[PBEsol] ScPd (Pm-3m): lattice constant a = 3.267 Å; vs observed: a = 3.282 Å (CsCl type)
[CCSD(T)//ωB97X-D3(BJ)] gas-phase ion-pair formation e⁻ + Me-amd → CH3NC(CH3)N⁺ (rearranged) + CH3⁻ + e⁻, parent molecule: the neutral radical of the N,N'-dimethylacetamidinato ligand (remark: not checked against measurements): thermochemical threshold energy at 0 K = 9.83 eV
[transition-state theory on HSE06-D3(BJ)//r2SCAN+rVV10] Si(001)-2×1 with H background coverage around the reaction site and one C atom just beneath that site, reaction Ge2H6(g) → GeH3* + GeH3* (dissociative adsorption) at the two atoms of one dimer (bare Si and bare Si), surface cell area 2.36 nm² (remark: r2SCAN+rVV10 missed its lab check on barriers; a lower path may exist): log10 of the rate of crossing the barrier in s⁻¹ (from the gas at 1 Torr, per free site, 400 °C) = 1.1, log10 of the rate of crossing the barrier in s⁻¹ (from the gas at 1 Torr, per free site, 600 °C) = 1.2, log10 of the rate of crossing the barrier in s⁻¹ (from the gas at 1 Torr, per free site, 800 °C) = 1.3, log10 of the rate of crossing the barrier in s⁻¹ (from the gas at 1 Torr, per free site, 1000 °C) = 1.4, log10 of the rate constant of crossing the barrier in s⁻¹ (from the adsorbed state, 400 °C) = 6.8, log10 of the rate constant of crossing the barrier in s⁻¹ (from the adsorbed state, 600 °C) = 8.0
[rev-vdW-DF2] MoCp2 adsorbed on Si-terminated Mo3Si(110): Mo-H bond length within the adsorbate = 1.81 Å, C-H bond length within the adsorbate = 1.18 Å
[RPBE//rev-vdW-DF2] dissociation step *CH3C(C)O → *CH3CO + *C on the (0001) facet of Co: activation barrier from the adsorbed reactant = 0.94 eV
[HSE06] vacant O site near the boundary between non-crystalline Al2O3 and non-crystalline InGaZnO4, 2.5 Å deep in the a-InGaZnO4 layer measured from interface 2, bonded to 1 Ga, 2 In and 1 Zn (remark: one site in one model; one charge is only metastable; the glass itself may hold the carrier; a nearby site is lower; a lower state of another sort isn't counted; a lower structure may be missing; this method missed its lab check): transition level above valence band of amorphous InGaZnO4 (+2/+1) = 3.24 eV, transition level below conduction band of amorphous InGaZnO4 (+2/+1) = -0.62 eV, transition level above valence band of amorphous Al2O3 (+2/+1) = 3.14 eV, transition level below conduction band of amorphous Al2O3 (+2/+1) = 2.30 eV
[RPBE//r2SCAN+rVV10] Rh bulk crystal (Fm-3m), etch reaction Rh(s) + 2 HCl(g) + CO(g) → RhCl2(CO)(g) + H2(g) (remark: only r2SCAN+rVV10 has a lab check's verdict): overall reaction energy per atom removed = 0.46 eV
[TASK on r2SCAN geometries] GaP (P63mc, No. 186), extrinsic stacking fault (ESF) on (0001), spacing between periodic images d = 54 Å (remark: not checked against measurements): theoretical band gap without the fault = 2.332 eV
[HSE06 ΔSCF on r2SCAN geometries] amorphous In-Ga-Zn-O (In:Ga:Zn = 5:1:3), Ga atom (neighbours O at 1.90, 1.92, 1.96 and 1.99 Å; H at 1.74 Å; nearest metal In at 3.07 Å; 1.74 Å from the defect) at an O vacancy holding one H (charge +1; as H on metal; the missing O was bonded to 3 In and 1 Ga; nearest metals Ga at 1.8 Å, In at 2.2 Å, In at 2.3 Å, In at 2.3 Å and In at 3.4 Å) (remark: not checked against measurements; a learned potential made the glass; without the cell's charged background, about 0.2 eV higher per unit of positive charge): core-level Ga 2p binding-energy shift (relative to its element's mean in the defect-free film) = 0.21 eV
[transition-state theory on r2SCAN+rVV10] bare Ru(0001), TiCl4 adsorbed on a full inhibitor layer of acetic acid (bound by AcOH → C2H3O2* + ½ H2; 7.6 per nm²), less one molecule per cell,, 1.57 nm² cell (remark: not checked against measurements; with estimated vibrations): Arrhenius activation energy of molecular desorption (250 °C) = 0.57 eV, log10 of the prefactor of molecular desorption in s⁻¹ (250 °C) = 16.2, log10 of the rate constant of molecular desorption in s⁻¹ (150 °C) = 9.4, log10 of the rate constant of molecular desorption in s⁻¹ (250 °C) = 10.7, log10 of the rate constant of molecular desorption in s⁻¹ (350 °C) = 11.6
[ωB97M-V//r2SCAN+rVV10 with a CCSD(T) cluster correction] hydrogen-passivated silicon (001) surface with 2×1 periodicity, reaction H* + H* → H2(g) (recombinative desorption) at the two atoms of one dimer (Ge-H and Ge-H), surface cell area 2.36 nm² (remark: r2SCAN+rVV10 missed its lab check on barriers): activation barrier = 2.55 eV, reverse barrier (from the adsorbed products) = 1.01 eV
[r2SCAN+rVV10] one Nb atom on free-standing graphene with a 21.8° tilt boundary of pentagons and heptagons, where it lands (remark: this method missed its lab check): distance from the sheet's mid-plane = 1.53 Å
[RPBE-D3//r2SCAN+rVV10] HfCp(NMe2)3 adsorbed on bare α-MoO3(010), coverage 0.77 per nm², intact (remark: not checked against measurements; the gap nearly closes, so it's sensitive to the cell and method): adsorption energy (negative if bound) = -1.07 eV
[CCSD(T)//ωB97X-D3(BJ)] the gas-phase dissociative ionization e⁻ + InH2(OEt) → InH2⁺ + OEt + 2 e⁻ (remark: not checked against measurements; a structure keeps a stray imaginary mode): thermochemical threshold energy at 0 K = 10.12 eV
[HSE06 on r2SCAN geometries] amorphous In-Ga-Zn oxide (In:Ga:Zn = 3:1:2), O atom (bonded to 1 In, 2 Ga and 1 Zn; 3.42 Å from the defect) at an O vacancy holding two H (charge 0; as two H on metals; the missing O was bonded to 2 In and 1 Ga; nearest metals In at 1.8 Å, Ga at 2.1 Å, In at 2.4 Å, Ga at 3.1 Å and Zn at 3.4 Å) (remark: such values missed their lab check; a learned potential made the glass; includes a lasting rearrangement of the glass): quadrupole coupling C_Q of ¹⁷O = 3.54 MHz
[ωB97M-V/SMD//B3LYP-D4 with no outer waters] aqueous [Ga(OH)3(H2O)2], trigonal bipyramidal, singlet: Wiberg bond order from Ga to hydroxide = 0.66, Wiberg bond order from Ga to water = 0.29
[HSE06] N on O's site in amorphous In-Ga-Zn oxide (In:Ga:Zn = 2:1:1), at an O site originally bonded to In at 2.10 Å, In at 2.17 Å, In at 2.19 Å, In at 2.38 Å (remark: a learned potential made the glass; not checked against measurements, and a related check on crystals missed; a single hole may be bound too weakly; one site in one model; includes a lasting rearrangement of the glass): effective correlation energy U = -0.12 eV
[RPBE//rev-vdW-DF2] bond scission of adsorbed CH3CH2CH2CH that gives CH3CH2CH2C* and H* on iridium (211) (remark: not checked against measurements): reaction energy (each species adsorbed separately) = -0.46 eV
[r2SCAN+rVV10 + spin-orbit coupling] W_Si in free-standing monolayer WSi2N4 (remark: such values missed their lab check): transition level above valence band (+1/0) = 0.21 eV, transition level below conduction band (+1/0) = 2.01 eV, transition level relative to the vacuum level (+1/0) = -5.00 eV, transition level above valence band (0/-1) = 1.87 eV, transition level below conduction band (0/-1) = 0.36 eV, transition level relative to the vacuum level (0/-1) = -3.35 eV
[r2SCAN+rVV10] hydroxylated ZrO2(-111) in the monoclinic phase, with 4.5 bridging OH/nm², reaction [C4H9S]* + MoCl5 → Cl* + [C4H9S]MoCl4 at a full inhibitor layer of butanethiol (bound by BuSH + OH* → C4H9S* + H2O; 3.0 per nm²), less one molecule per cell,, 1.33 nm² surface unit cell (remark: not checked against measurements): reaction energy (from the separated reactants to the separated products) = -0.34 eV
[RPBE//rev-vdW-DF2] decomposition of adsorbed MoCl to Mo and Cl adatoms on Mo(110) precovered with 23.2 × 10¹⁴ B atoms/cm², 1.12 nm² surface supercell (remark: this method puts whole depositions too far uphill): reaction energy (each species adsorbed separately) = 1.58 eV
[HISS] a Ga dangling bond (backed by three N) near the interface of Al2SiO5 on GaN(0001), 0.8 Å into the GaN from interface 1, the Ga face, (0001), of GaN against Al2SiO5 (remark: one site in one model; the same calculation in HSE06 failed its lab check on Si and SiC): effective correlation energy U (charge 0) = 0.72 eV
[HSE06 (relaxed in HSE06)] F on O's site in amorphous In-Ga-Zn oxide (In:Ga:Zn = 1:1:4), at an O site originally bonded to Ga at 1.82 Å, Zn at 1.90 Å, Zn at 1.94 Å (remark: a learned potential made the glass; not checked against measurements; one site in one model): reaction energy of filling the O vacancy (negative if favourable) (from ½F2, charge 0 when empty and +1 when filled, Fermi level at the conduction band minimum) = -3.99 eV, reaction energy of filling the O vacancy (negative if favourable) (from ½F2, charge +2 when empty and +1 when filled, Fermi level at the conduction band minimum) = -4.70 eV
[PBEsol + transition-state theory with r2SCAN vibrations] NiSi (Pnma, No. 62), Ni-rich by 0.2 at.% (remark: the same calculation in r2SCAN missed its lab check on diffusion in compounds; a lower path may exist): Arrhenius activation energy at 300 °C of the net-transport (not tracer) diffusivity of Si (along b) = 1.62 eV, log10 of the net-transport (not tracer) diffusivity of Si in cm²/s at 100 °C (along b) = -25.5, log10 of the net-transport (not tracer) diffusivity of Si in cm²/s at 300 °C (along b) = -18.1, log10 of the net-transport (not tracer) diffusivity of Si in cm²/s at 400 °C (along b) = -16.0